DFT results

Calculations on Ru on Ti's site in amorphous TiN (mean over sites) with PBEsol on r²SCAN geometries (remark: not checked against measurements; a learned potential made the glass; the electronic state varies in some hops; only 2 sites gave a value; sites were chosen for an easy hop of the host's atom) yield an activation energy of the vacancy hop relative to Ti's own (barrier difference less binding) of 0.34 eV.
With RPBE on r²SCAN geometries, we obtain for substitutional copper on an titanium site in a-Ru50Ti50 (average over sites) (remark: the same calculation in r2SCAN missed its lab check; a learned potential made the glass; only 1 site gave a value; sites were chosen for an easy hop of the host's atom) an activation energy of the vacancy hop relative to Ti's own (barrier difference less binding) of -0.15 eV.